Within r2SCAN+rVV10, Co_3/(2×2)-O/Ru(0001) (θ_O = 0.25 ML, O at hcp sites) (lowest form found, unreacted with the surface) (remark: this method missed its lab check; the program warned about an electronic state; the slab's magnetism may be an artefact; the reference is hcp Co, though this method puts fcc lower) is found to have an energy per atom above the bulk-metal reference of 0.88 eV.
Within r2SCAN+rVV10, a supported Rh_3 cluster on bare TiN(111), Ti-terminated (lowest form found, unreacted with the surface) (remark: this method missed its lab check; the slab's magnetism may be an artefact) is found to have an energy per atom above the bulk-metal reference of -0.55 eV and an E_b/n relative to isolated gas-phase atoms (positive = bound) of 6.34 eV.
Within rev-vdW-DF2, a 3-atom Rh cluster on bare Si0.5Ge0.5(100), with buckled dimers (p(2×2)) (lowest form found, including any reaction with the surface) (remark: the same calculation in r2SCAN+rVV10 missed its lab check; may include a change of the surface itself; an atom lies within the surface; it reacts with the surface, and a lower structure may well be missing) is found to have an energy per atom above the bulk-metal reference of -0.23 eV and an E_b/n relative to isolated gas-phase atoms (positive = bound) of 6.34 eV.
W_4/β-Si3N4(10-10) with surface NH2 and NH densities of 4.5 and 4.5 nm⁻², respectively (lowest form found, unreacted with the surface) was studied in DFT-PBEsol (remark: the same calculation in r2SCAN+rVV10 missed its lab check; rests on an intact structure that is metastable against reacting with the surface), where its energy per atom above the bulk-metal reference equals 3.86 eV, its E_b/n relative to isolated gas-phase atoms (positive = bound) equals 5.28 eV and its dissociation energy into adsorbed 2-atom and 2-atom clusters equals 5.56 eV.
Within DFT-PBEsol, Au 6-mer on clean Si(100) reconstructed p(2×2) with buckled dimers (lowest form found, unreacted with the surface) (remark: the same calculation in r2SCAN+rVV10 missed its lab check; a larger cell may hold a lower, longer shape; rests on an intact structure that is metastable against reacting with the surface) is found to have an energy per atom above the bulk-metal reference of -0.05 eV, an E_b/n relative to isolated gas-phase atoms (positive = bound) of 3.79 eV, a dissociation energy into adsorbed 4-atom and 2-atom clusters of 0.65 eV and a dissociation energy into adsorbed 3-atom and 3-atom clusters of 1.10 eV.
Within DFT-PBEsol, a 5-atom Au cluster on a free monolayer of MoS2, with one top S in 16 missing (lowest form found, unreacted with the surface) (remark: the same calculation in r2SCAN+rVV10 missed its lab check) is found to have an energy per atom above the bulk-metal reference of 0.93 eV and an E_b/n relative to isolated gas-phase atoms (positive = bound) of 2.80 eV.
Within r2SCAN+rVV10, the RuO2(110)-supported Co_6 cluster (bare support) (lowest form found, unreacted with the surface) (remark: this method missed its lab check; the slab's magnetism may be an artefact; the reference is hcp Co, though this method puts fcc lower) is found to have an energy per atom above the bulk-metal reference of 0.75 eV.